DFT results

diffusion of the interstitial F along the Σ5 (310)[001] symmetric tilt grain boundary in fluorite NiSi2 by RPBE (remark: not checked against measurements) => E_seg relative to the same defect in bulk NiSi2 (negative = bound) -2.13 eV
diffusion of the interstitial H along the coincidence interface of Si-terminated NiSi2(111) with N-terminated TiN(111), matched at 7:12 surface cells, rotated by 10.9°, TiN strained by -2.8% and -2.8% by PBEsol (remark: the same calculation in r2SCAN missed its lab check; an idealized interface) => E_seg relative to the same defect in bulk NiSi2 (negative = bound) -1.63 eV